DFT results

Crystal	Symmetry	Case	Theory	Result
ordered Mg0.5Cd0.5Te	No. 160	Ag-on-Mg substitution (site 1 of 2), 1 in 8	MACE-MPA-0+D3(BJ) (machine-learned potential)	substitution energy 1.60 eV
Mg7In4Sn	P-3m1	-	mBEEF	electronic DOS in a window of about ±0.4 eV centered on the Fermi energy 0.327 states/eV per atom
LaHfGe3(11-20) slab	No. 194	12.8 Å film	r2SCAN	work function Φ 4.17 eV
ordered Cd0.5Hg0.5Te	No. 156	S-on-Te substitution (site 4 of 6), 1 in 24	r²SCAN+D3(BJ)	substitution energy 0.02 eV